First-principles data

When Sb_Zn in MgSe8Zn7 (F-43m) (an ordered alloy, on the 4b site with 4 Se neighbours at a mean 2.47 Å) is calculated with hybrid DFT (HSE06), the distance from the Sb atom to its nearest neighbour, Se (charge +2) is 2.65 Å, the displacement of the Sb atom from the lattice site (charge +2) is 0.00 Å, the distance from the Sb atom to its nearest neighbour, Se (charge +1) is 2.69 Å, the displacement of the Sb atom from the lattice site (charge +1) is 0.14 Å, the distance from the Sb atom to its nearest neighbour, Se (charge 0) is 2.72 Å and the displacement of the Sb atom from the lattice site (charge 0) is 0.79 Å.